Q: What does HSE06 give for RbRu2O5F in I41md?
A: The formation energy per atom is -1.28 eV per atom.

Q: What does r2SCAN give for KMn3CuP3 in P4/nmm?
A: The formation energy per atom is -0.56 eV per atom.

Task: estimate the r2SCAN result for TaSeBr in P-1.
Answer: formation energy per atom -0.95 eV per atom

Task: estimate the PBE result for AgGaSeS in Cc.
Answer: formation energy per atom -0.48 eV per atom